With PBE, we obtain for Fe$_5$Co$_2$Ni$_3$ (P2/m) (under uniaxial strain of -1% in the [010] direction) an average DOS within approximately ±0.2 eV of the Fermi level of 0.959 states/eV per atom, a spin polarization near the Fermi level of -36.15 % and a maximum atom-resolved spin moment of 2.519 μB.
With AM05, we obtain for HgMnSSe (R3m) (in the CdMnSSe lattice) an average DOS within approximately ±0.2 eV of the Fermi level of 0.583 states/eV per atom, an avg. Fermi velocity v$_F$ of 4.022 10⁵ m/s, a spin polarization near the Fermi level of -0.60 % and a maximum atom-resolved spin moment of 3.883 μB.
With PBEsol, we obtain for TiGe (P6$_3$/mmc) (remark: doubtful) an average DOS within approximately ±0.2 eV of the Fermi level of 0.453 states/eV per atom.
With optB88-vdW, we obtain for WZrS$_2$Te$_2$ (P-6m2) an average DOS within approximately ±0.2 eV of the Fermi level of 0.609 states/eV per atom.
Calculations on molybdenum diphosphide (MoP$_2$) (C2/m) (under uniaxial strain of +2% in the [010] direction) with PBE yield an average DOS within approximately ±0.2 eV of the Fermi level of 0.259 states/eV per atom.
With WC, we obtain for TiNi2Al (Fm-3m) an average DOS within approximately ±0.2 eV of the Fermi level of 0.853 states/eV per atom and an avg. Fermi velocity v$_F$ of 3.090 10⁵ m/s.
Calculations on AgCo (P3m1) with vdW-DF-cx yield an average DOS within approximately ±0.2 eV of the Fermi level of 0.595 states/eV per atom, an avg. Fermi velocity v$_F$ of 4.615 10⁵ m/s, a spin polarization near the Fermi level of -48.19 % and a maximum atom-resolved spin moment of 1.654 μB.
Calculations on Sr2HfNbO6 (I4/m) with WC yield an average DOS within approximately ±0.2 eV of the Fermi level of 0.242 states/eV per atom.